DFT results

| crystal | case | theory | remark | transition state (TS) energy with the noninteracting neutral dangling bond, H₂ gas molecule and Si valence-band-edge hole as the reference [eV] | product-state energy referenced to the neutral dangling bond alone, gaseous H₂ and a hole at the valence band edge of Si [eV] |
|---|---|---|---|---|---|
| a Si dangling bond (backed by three Si) near the interface of SiO2 on Si(001) | 0.7 Å into the Si from interface 2, total charge +1, reaction: Si-H + H in a bond of the channel → bare Si + H2 | HISS | one path at one site in one model; an end point may not be fully relaxed; the same calculation in HSE06 missed its lab check | 0.34 | 0.01 |